Computed values

formula & space group & theory & isotropic shear modulus μ (Hill approximation) [GPa] & Hill Young's modulus EH [GPa] \\
\hline
InAlBN3 & Cm & GGA-PBEsol & 67.59 & 178.0 \\